Calculated properties

Compound & Symmetry & Case & Functional & Remark & Result \\
\hline
PZT 50/50 (Pb$_{2}$ZrTiO$_{6}$) & R3m & hydrogen incorporated on the oxygen sublattice, 9b site, 1 Ti and 1 Zr neighbors at an average distance of 2.05 Å & HSE & the carriers may be the host's own; a charge may not be stable; the host's gap is unsure; this method missed its lab check & (0/1-) level relative to the valence band maximum 3.80 eV; (0/1-) level's depth below the conduction band minimum 0.13 eV \\
gas-phase reaction Pb(OEt)2 → Pb(OH)(OEt) + C2H4 & - & - & transition-state theory on ωB97M-V//PBE0-D3(BJ) & not checked against measurements & log10 k∞ (s⁻¹) at 200 °C -14.5; log10 k∞ (s⁻¹) at 300 °C -9.5; log10 k∞ (s⁻¹) at 400 °C -6.0 \\
w-ZnO:Mg with Mg at 50% of cation sites, filling adjacent (0001) cation layers successively & - & stress-free Zn$_{24}$Mg$_{24}$O$_{48}$ supercell, coherent polarization reversal via the layered hexagonal structure & GGA-PBEsol & - & half the switched polarization along c 79.6 μC/cm2 \\
reduced-density amorphous InGaZnO$_{4}$ (ρ = 5.24 g cm⁻³) & - & In atom (with a share of the trapped electrons; neighbours O at 2.19, 2.22, 2.25 and 2.42 Å; nearest metal In at 2.93 Å; 1.65 Å from the defect) at an O vacancy (charge 0; the missing O was bonded to 2 In and 1 Zn; nearest metals In at 1.6 Å, In at 1.7 Å, Zn at 2.2 Å, Ga at 3.2 Å and Zn at 3.3 Å) & HSE06 ΔSCF on r2SCAN geometries & not checked against measurements; a learned potential made the glass & XPS chemical shift ΔE$_{b}$ of the In 3d level relative to its mean in the defect-free film 0.04 eV \\
Y-Ni-In compound YNiIn$_{2}$ & Cmcm & at the r2SCAN equilibrium geometry, lattice constants ordered a < c < b & GGA-PBEsol & - & Fermi velocity averaged over the Fermi surface 5.04 ×10⁵ m/s \\
gas-phase dissociative ionization e⁻ + RuCpMe(CO) → RuCp(CO)⁺ + CH3 + 2 e⁻ & - & - & PBE0-D3(BJ)//ωB97X-D3(BJ) & not checked against measurements & thermodynamic threshold (T = 0 K) 8.94 eV \\
polar o-phase (Pca21) HfO$_{2}$(001) capacitor with VO$_{2}$-terminated SrVO$_{3}$(001) top and bottom electrodes shorted together & - & 8 cation planes thick, cubic perovskite SrVO3 strained to fit the film, abrupt single-domain model, polarization counted from cubic fluorite, at the interface that the polarization points away from & r2SCAN+rVV10 & not checked against measurements; the electrode is strained by up to 7.2%; an electrode reconstructed & vertical distance between the outermost film cations and the electrode's surface plane 3.11 Å; buckling Δz of the first electrode plane 1.75 Å; Q$_{Bader}$/A of the electrode's nearer half 1.77 e/nm²; mean QTAIM charge of the outermost O atoms in the film -1.21 e; maximum vertical offset Δz of the film's O from its outermost cations (positive toward the electrode) 1.28 Å \\
α-cristobalite SiO2(101) with 4.9 single silanols per nm² & - & reaction O-MoCl4* + iPrOH → O-MoCl3(OiPr)* + HCl (co-reactant's ligand exchange; following O-H* + MoCl5 → O-MoCl4* + HCl; the grafted Mo is bonded to one O of the surface), 1.63 nm² cell & r2SCAN+rVV10 & this method missed its lab check on barriers & activation energy from the adsorbed state 0.82 eV; saddle-point energy relative to the separated reactants -0.44 eV; energy barrier of the reverse surface reaction, from adsorbed products 0.01 eV; overall reaction barrier, maximum energy rise from any state to a subsequent state, including product desorption 1.30 eV \\
the gas-phase dissociative electron attachment e⁻ + GeCl(NH2)3 → Ge(NH2)3 + Cl⁻ & - & - & ωB97M-V//ωB97X-D3(BJ) & not checked against measurements & thermodynamic threshold (T = 0 K) 0.69 eV \\
NiAl & Pm-3m & dissolved In, rich limits set by the pure elements or spontaneous vacancies, ignoring other compounds & RPBE on r2SCAN geometries & the same calculation in r2SCAN missed its lab check; this route is in doubt & activation energy for Ni-vacancy-mediated diffusion at equilibrium under Ni-rich conditions, referenced to the most stable site 5.87 eV; equilibrium activation energy Q for diffusion via Al vacancies in the Ni-rich limit, measured from its lowest-energy site 2.35 eV; equilibrium activation energy Q for diffusion via Ni vacancies in the Al-rich limit, measured from its lowest-energy site 2.75 eV; activation energy for Al-vacancy-mediated diffusion at equilibrium under Al-rich conditions, referenced to the most stable site 3.39 eV \\
dissociative electron attachment to gas-phase Ni(C$_{2}$H$_{4}$)(CO)$_{3}$ producing Ni(CO)$_{3}$⁻ and C$_{2}$H$_{4}$ & - & - & r2SCAN-D4//ωB97X-D3(BJ) & not checked against measurements & thermodynamic threshold (T = 0 K) -0.59 eV \\
Si$_{3}$Ge (P-4m2) doped with 2.5×10²⁰ cm⁻³ phosphorus (2.08% of the Ge sites) & - & periodically doped ordered alloy, neutral impurities, r2SCAN cell parameters from before doping, excluding SOC & r²SCAN & the same calculation in HSE06 missed its lab check & computed ΔE$_{g}$ (undoped host, same electron density, jellium background) 0.000 eV \\